Simulation summary

[HSE06 with spin–orbit coupling] calcium chromate (CaCrO4) (I4_1/amd), holes: highest power factor over relaxation time (300 K) = 12 ×10¹⁰ W/(m K² s), highest power factor over relaxation time (600 K) = 32 ×10¹⁰ W/(m K² s), highest power factor over relaxation time (900 K) = 41 ×10¹⁰ W/(m K² s)
[r²SCAN with spin–orbit coupling] ZnInAlSe4 (I-4), electrons: highest power factor over relaxation time (with a coefficient of at least 100 microvolt per K, 300 K) = 1.8 ×10¹⁰ W/(m K² s), highest power factor over relaxation time (with a coefficient of at least 100 microvolt per K, 600 K) = 4.9 ×10¹⁰ W/(m K² s), highest power factor over relaxation time (with a coefficient of at least 100 microvolt per K, 900 K) = 22 ×10¹⁰ W/(m K² s)
[r²SCAN with spin–orbit coupling] BaP4Te2 (Pnma), holes (remark: The undoped crystal's own electrons and holes change the coefficient by 10 μV/K or more up to 10¹⁸ per cm³ at 900 K, and the second set's often at heavier doping and lower temperature too. Those values hang on the gap, and on giving electrons and holes the same relaxation time. r2SCAN usually makes a gap too narrow. HSE06 gives these bands a gap of 1.64 eV): highest power factor over relaxation time (300 K) = 11 ×10¹⁰ W/(m K² s), highest power factor over relaxation time (600 K) = 16 ×10¹⁰ W/(m K² s), highest power factor over relaxation time (900 K) = 16 ×10¹⁰ W/(m K² s)
[HSE06 with spin–orbit coupling] tantalum phosphide (TaP) (I4_1md), holes: highest power factor over relaxation time (300 K) = 8.0 ×10¹⁰ W/(m K² s), highest power factor over relaxation time (600 K) = 17 ×10¹⁰ W/(m K² s), highest power factor over relaxation time (900 K) = 32 ×10¹⁰ W/(m K² s)
[HSE06 with spin–orbit coupling] Tl2TiO3 (Pnma), electrons: highest power factor over relaxation time (with a coefficient of at least 100 microvolt per K, 300 K) = 2.9 ×10¹⁰ W/(m K² s), highest power factor over relaxation time (with a coefficient of at least 100 microvolt per K, 600 K) = 19 ×10¹⁰ W/(m K² s)
[r²SCAN with spin–orbit coupling] Mg2InSbO6 (R3), holes: highest power factor over relaxation time (300 K) = 28 ×10¹⁰ W/(m K² s), highest power factor over relaxation time (600 K) = 28 ×10¹⁰ W/(m K² s), highest power factor over relaxation time (900 K) = 26 ×10¹⁰ W/(m K² s)
[HSE06 with spin–orbit coupling] BiSe2 (C2/m), electrons: highest power factor over relaxation time (with a coefficient of at least 100 microvolt per K, 300 K) = 8.2 ×10¹⁰ W/(m K² s)
[HSE06 with spin–orbit coupling] tricalcium tungstate (Ca3WO6) (C2/m), holes (remark: The holes are so heavy that they may hop rather than move in bands, which the calculation assumes): highest power factor over relaxation time (300 K) = 19 ×10¹⁰ W/(m K² s), highest power factor over relaxation time (600 K) = 23 ×10¹⁰ W/(m K² s), highest power factor over relaxation time (900 K) = 25 ×10¹⁰ W/(m K² s)
[r²SCAN with spin–orbit coupling] RhSbAs (P2_1/c), holes (remark: The undoped crystal's own electrons and holes change the coefficient by 10 μV/K or more up to 10¹⁹ per cm³ at 600 K and up to 10²⁰ at 900 K, and the second set's often at heavier doping and lower temperature too. Those values hang on the gap, and on giving electrons and holes the same relaxation time. r2SCAN usually makes a gap too narrow. HSE06 gives these bands a gap of 0.59 eV): highest power factor over relaxation time (with a coefficient of at least 100 microvolt per K, 300 K) = 26 ×10¹⁰ W/(m K² s)
[HSE06 with spin–orbit coupling] LaMgCuP2 (P3m1), electrons: highest power factor over relaxation time (300 K) = 16 ×10¹⁰ W/(m K² s), highest power factor over relaxation time (600 K) = 49 ×10¹⁰ W/(m K² s), highest power factor over relaxation time (900 K) = 82 ×10¹⁰ W/(m K² s)
[HSE06 with spin–orbit coupling] Na2CuAs (Cmcm), holes: highest power factor over relaxation time (300 K) = 11 ×10¹⁰ W/(m K² s), highest power factor over relaxation time (600 K) = 29 ×10¹⁰ W/(m K² s), highest power factor over relaxation time (900 K) = 48 ×10¹⁰ W/(m K² s)
[r²SCAN with spin–orbit coupling] BaZn(CO3)2 (R-3), electrons: highest power factor over relaxation time (300 K) = 4.1 ×10¹⁰ W/(m K² s), highest power factor over relaxation time (600 K) = 12 ×10¹⁰ W/(m K² s), highest power factor over relaxation time (900 K) = 21 ×10¹⁰ W/(m K² s)
[r²SCAN with spin–orbit coupling] titanium dioxide-II (Pbcn), holes: highest power factor over relaxation time (300 K) = 17 ×10¹⁰ W/(m K² s), highest power factor over relaxation time (600 K) = 45 ×10¹⁰ W/(m K² s), highest power factor over relaxation time (900 K) = 61 ×10¹⁰ W/(m K² s)
[r²SCAN with spin–orbit coupling] Ca3SnH2 (Cmcm), holes (remark: The undoped crystal's own electrons and holes change the coefficient by 10 μV/K or more up to 10¹⁹ per cm³ at 600 K and up to 10²⁰ at 900 K, and the second set's often at heavier doping and lower temperature too. Those values, of which some even have their sign reversed, hang on the gap, and on giving electrons and holes the same relaxation time. r2SCAN usually makes a gap too narrow. HSE06 gives these bands a gap of 0.51 eV): highest power factor over relaxation time (with a coefficient of at least 100 microvolt per K, 300 K) = 4.9 ×10¹⁰ W/(m K² s)
[HSE06 with spin–orbit coupling] CaInAlF6 (P312), holes: highest power factor over relaxation time (300 K) = 11 ×10¹⁰ W/(m K² s), highest power factor over relaxation time (600 K) = 22 ×10¹⁰ W/(m K² s), highest power factor over relaxation time (900 K) = 24 ×10¹⁰ W/(m K² s)
[HSE06 with spin–orbit coupling] Cu2Al2TeS3 (C2), electrons: highest power factor over relaxation time (with a coefficient of at least 100 microvolt per K, 300 K) = 2.1 ×10¹⁰ W/(m K² s), highest power factor over relaxation time (with a coefficient of at least 100 microvolt per K, 600 K) = 7.1 ×10¹⁰ W/(m K² s), highest power factor over relaxation time (with a coefficient of at least 100 microvolt per K, 900 K) = 19 ×10¹⁰ W/(m K² s)